First-principles data

(0 1 0) Ag2Te3 surface (space group Immm), slab thickness = 8.7 Å by r²SCAN+D3(BJ) -> density of states within about 0.2 eV of the Fermi level 0.279 states/eV per atom
Rb3Bi, (110)-oriented film, about 10 Å thick, with sodium in place of the outermost rubidium by DFT (r2SCAN) -> density of states within about 0.2 eV of the Fermi level 0.539 states/eV per atom
MgMnGe, (100)-oriented film, about 8 Å thick, with zinc in place of the outermost magnesium by DFT-LDA -> density of states within about 0.2 eV of the Fermi level 0.660 states/eV per atom, spin polarisation near the Fermi level -22.56 %, largest spin moment on one atom 3.554 μB
ordered Sc2S0.5Te2.5 (space group C2/m) by r²SCAN+SOC -> density of states within about 0.2 eV of the Fermi level 0.167 states/eV per atom
(0 0 1) Mo2As3 surface (space group P2_1/m), slab thickness = 8.6 Å by r²SCAN+rVV10 -> density of states within about 0.2 eV of the Fermi level 0.693 states/eV per atom
Mn3Fe2Co (space group Cmm2), (010) surface, 3.9 Å film by hybrid DFT (HSE06) -> density of states within about 0.2 eV of the Fermi level 0.447 states/eV per atom, spin polarisation near the Fermi level -45.09 %, largest spin moment on one atom 3.910 μB
CaInN, (100)-oriented film, film thickness ~11 Å, plane indexed on the ordered lattice, Ag replacing the outermost In atoms by DFT (PBEsol) -> density of states within about 0.2 eV of the Fermi level 0.598 states/eV per atom
(0 0 1) MoIr2 surface (space group Cmcm), slab thickness = 10.9 Å by hybrid DFT (HSE06) -> density of states within about 0.2 eV of the Fermi level 0.694 states/eV per atom
ordered Mn2Ga0.5Al2.5 (space group C2/m) by WC -> density of states within about 0.2 eV of the Fermi level 0.575 states/eV per atom, spin polarisation near the Fermi level -28.92 %, largest spin moment on one atom 2.400 μB
(1 1 0) VNi5 surface (space group C2/m), slab thickness = 12.5 Å by hybrid DFT (HSE06) -> density of states within about 0.2 eV of the Fermi level 0.517 states/eV per atom
BaHfAs2 (space group R-3m), (11-20) surface, 10.0 Å film by DFT-LDA -> density of states within about 0.2 eV of the Fermi level 0.285 states/eV per atom
ScTe (scandium monotelluride) (space group P4/nmm) by r²SCAN+SOC -> density of states within about 0.2 eV of the Fermi level 0.606 states/eV per atom, mean Fermi velocity 3.863 10⁵ m/s
W2Mo3 (space group I4/mmm) by OFR2 -> density of states within about 0.2 eV of the Fermi level 0.534 states/eV per atom
(1 0 0) Ti2W2CN surface (space group I-4m2), slab thickness = 6.3 Å by hybrid DFT (HSE06) -> density of states within about 0.2 eV of the Fermi level 0.382 states/eV per atom
(1 1 0) LaY4Al5 surface (space group P4/mmm), slab thickness = 10.2 Å by DFT (PBEsol) -> density of states within about 0.2 eV of the Fermi level 0.568 states/eV per atom
(0 0 1) VW2 surface (space group I4/mmm), slab thickness = 4.6 Å by DFT (r2SCAN) -> density of states within about 0.2 eV of the Fermi level 1.137 states/eV per atom
RhPtCu4 (space group P4/mmm), (110) surface, 5.7 Å film by TM -> density of states within about 0.2 eV of the Fermi level 0.959 states/eV per atom
(1 0 1) La5PtZn4 surface (space group P4/mmm), slab thickness = 14.5 Å by r²SCAN+SOC -> density of states within about 0.2 eV of the Fermi level 0.957 states/eV per atom
HfIrAl2 (space group Cmcm) by rev-vdW-DF2 -> density of states within about 0.2 eV of the Fermi level 0.445 states/eV per atom
CaMg3Zn (space group P21/m), (010) surface, 8.5 Å film by HISS (remark: doubtful) -> density of states within about 0.2 eV of the Fermi level 0.359 states/eV per atom
Zr2Si (space group P-62m), (10-10) surface, 19.0 Å film by AM05 -> density of states within about 0.2 eV of the Fermi level 0.830 states/eV per atom
V (vanadium), (111)-oriented film, thickness ≈ 8 Å by DFT-LDA -> density of states within about 0.2 eV of the Fermi level 1.486 states/eV per atom
(1 0 0) WCoNi2 surface (space group I4/mmm), slab thickness = 5.2 Å by vdW-DF2 -> density of states within about 0.2 eV of the Fermi level 1.152 states/eV per atom, spin polarisation near the Fermi level -25.08 %, largest spin moment on one atom 1.161 μB
(1 0 0) PdZn3 surface (space group I4/mmm), slab thickness = 9.4 Å by DFT (r2SCAN) (remark: doubtful) -> density of states within about 0.2 eV of the Fermi level 0.242 states/eV per atom
B2 ScZn by r²SCAN+D3(BJ)-ATM -> density of states within about 0.2 eV of the Fermi level 0.789 states/eV per atom, mean Fermi velocity 4.144 10⁵ m/s
InGaNAs (space group P3m1) by DFT (r2SCAN) -> density of states within about 0.2 eV of the Fermi level 0.081 states/eV per atom
(1 0 0) ZrCo2P2 surface (space group I4/mmm), slab thickness = 3.7 Å by hybrid DFT (HSE06) -> density of states within about 0.2 eV of the Fermi level 0.326 states/eV per atom, spin polarisation near the Fermi level 21.05 %, largest spin moment on one atom 1.636 μB
SrLaAgIn (space group F-43m) by DFT (r2SCAN) -> density of states within about 0.2 eV of the Fermi level 0.705 states/eV per atom, mean Fermi velocity 4.218 10⁵ m/s
(0 1 0) In2CrTeO8 surface (space group Cmmm), slab thickness = 10.3 Å by DFT (PBEsol) -> density of states within about 0.2 eV of the Fermi level 0.307 states/eV per atom, spin polarisation near the Fermi level 95.73 %, largest spin moment on one atom 1.860 μB
(1 0 0) Ir5Rh4 surface (space group I4/mmm), slab thickness = 12.1 Å by HISS -> density of states within about 0.2 eV of the Fermi level 0.688 states/eV per atom
(1 0 0) SrAg4Ge2 surface (space group Cmmm), slab thickness = 4.4 Å by hybrid DFT (HSE06) -> density of states within about 0.2 eV of the Fermi level 0.303 states/eV per atom
V5Sn (space group Cmmm) by OFR2 -> density of states within about 0.2 eV of the Fermi level 0.905 states/eV per atom